Compound; Space group; Method; Result
Sr2HfTiO6; Pmm2; PBEsol; "lattice constant a 4.022 Å; lattice constant b 7.947 Å; lattice constant c 4.079 Å; density 6.338 g/cm³; mean distance to the nearest neighbour 2.087 Å"
Cs4TiGeCl12; R-3m; PBE; formation energy -1.7 eV/atom